BaScAuSe3(010) slab in P21/m, d_slab = 6.1 Å by LDA (remark: doubtful: it includes the strain energy of another functional's geometry) => surface energy 0.71 J/m2
ScNiC2 in P4/nmm, (100) surface, 10.0 Å film by PBEsol => surface energy 2.26 J/m2
Ti3Nb2(001) slab in I4/mmm, d_slab = 21.8 Å by WC (remark: doubtful: it includes the strain energy of another functional's geometry) => surface energy 1.81 J/m2
CaMgIn in P4/nmm, (100) surface, 4.4 Å film by BEEF-vdW => surface energy 0.70 J/m2
Cd4HgO5(100) slab in C2/m, d_slab = 9.6 Å by r2SCAN => surface energy 1.62 J/m2
MgHgSe2(010) slab in Cm, d_slab = 6.4 Å by PBEsol => surface energy 0.36 J/m2
CaLaZn(100) slab in I4mm, d_slab = 5.4 Å by PBEsol => surface energy 0.91 J/m2
Ga2PAs(010) slab in P21/m, d_slab = 17.6 Å by PBEsol => surface energy 0.82 J/m2